At the HSE level, Rh2CuAl5 in Pm, monoclinic (remark: doubtful: it includes the strain energy of another functional's geometry) shows a formation enthalpy of -0.68 eV atom⁻¹.
At the MACE-MPA-0+D3(BJ) (machine-learned potential) level, LaScCu2O4 in P-3m1, trigonal shows a formation enthalpy of -2.35 eV atom⁻¹.
At the HSE level, Ba3Al2Zn in P4/mmm shows a formation enthalpy of -0.08 eV atom⁻¹.
According to r²SCAN+SOC, CaLaPtCu in P3m1, trigonal has a formation enthalpy of -0.62 eV atom⁻¹.
According to SevenNet-0 (machine-learned potential), scandium(III) telluride in P21/m, monoclinic has a formation enthalpy of -1.26 eV atom⁻¹.
According to r²SCAN, HfRu2Si2 in I4/mmm, tetragonal has a formation enthalpy of -0.78 eV atom⁻¹.
According to r²SCAN, CuIrSnS4 in Imma, orthorhombic has a formation enthalpy of -0.57 eV atom⁻¹.
According to DFT-LDA, HfZrPdZn in P4mm, tetragonal (remark: doubtful: it includes the strain energy of another functional's geometry) has a formation enthalpy of -0.43 eV atom⁻¹.
According to rSCAN, Mg2PbZnSe4 in I-42m, tetragonal (remark: doubtful: it includes the strain energy of another functional's geometry) has a formation enthalpy of -1.01 eV atom⁻¹.
At the GAM level, BaRuAsO6 in P312, trigonal (remark: not the ground state) shows a formation enthalpy of -1.37 eV atom⁻¹.
At the GGA-PBEsol level, Rh5Co in P4/mmm, tetragonal shows a formation enthalpy of 0.03 eV atom⁻¹.
At the r²SCAN+D3(BJ) level, Sc2SiGeSe6 in R3 shows a formation enthalpy of -1.18 eV atom⁻¹.